First-principles data

Pt₅Ni₄Co in P4/mmm, #123; r²SCAN+rVV10 (remark: doubtful: it includes the strain energy of another functional's geometry); formation enthalpy -0.14 eV/atom
LiCdInSe3 in Cm, +3% biaxial strain in the (010) plane, other dimensions held; rSCAN; theoretical band-gap energy 1.34 eV
Mn₄Co₃Pt in P4/mmm, #123; PBEsol (remark: without LO-TO splitting); highest-frequency Γ mode without LO–TO splitting 317 cm⁻¹
NaBiSn₂O₆ in P4/mmm, #123; LDA (remark: doubtful: it includes the strain energy of another functional's geometry); formation enthalpy -1.75 eV/atom
AuCd₂GaS₄ in I-42m, #121, on the lattice of AgCd2GaS4; SCAN0; theoretical band-gap energy 2.19 eV
CsIBr₆ in P-1, #2, started as P-1; TM; formation enthalpy -0.77 eV/atom
PdCoPt2 in P4/mmm; v2-sregTM; density of states within about 0.2 eV of the Fermi energy 0.941 states/eV per atom; Fermi-surface average of vF 3.694 10⁵ m/s; spin polarization near EF -9.97 %; largest on-site spin moment 2.088 μB
ZrNAt in Pmmn, #59; r²SCAN+D3(BJ); formation enthalpy -1.69 eV/atom
AuMnS2 in P2/c; LDA; total magnetic moment per atom 0.50 Bohr magnetons per atom
Ag₅NiSn₂ in R3m, #160; OFR2; density of states within about 0.2 eV of the Fermi energy 0.364 states/eV per atom
Ta₈Ru₃Zn in P4/mmm, #123; r²SCAN; lattice constant a 3.210 Å; cell length c 19.21 Å; theoretical density 15.24 g/cc; mean NN distance 2.754 Å
SiCoGe in Pnma, #62, -1% uniaxial strain along [010]; r²SCAN; lattice constant a 7.083 Å; lattice parameter b 3.737 Å; cell length c 6.326 Å; theoretical density 6.333 g/cc; mean NN distance 2.303 Å; shortest Co–neighbor distance in the first coordination shell 2.252 Å